Simulation summary

Q: What does r²SCAN give for rhombohedral Ag1 Cl1 Ni1 P1 in R3m?
A: The average electron speed at the Fermi level is 2.283 10⁵ m/s.

Task: estimate the DFT-LDA result for Cu2GaInO4 in P-3m1.
Answer: CBM effective mass 0.45 m₀

Task: estimate the rev-vdW-DF2 result for Ga2ScB3P6 in P3m1 (on the lattice of Ga2AlB3P6).
Answer: theoretical VBM–CBM gap 0.00 eV

Q: What does PET-OMat-S (machine-learned potential) give for triclinic Hf2 O8 Sn1 Zr1 in P1 (+1.6% strain applied along the [001] axis)?
A: The total energy per atom referenced to zero strain is 1.888 meV per atom and the applied uniaxial stress (σ > 0 for tension) is 3.060 GPa.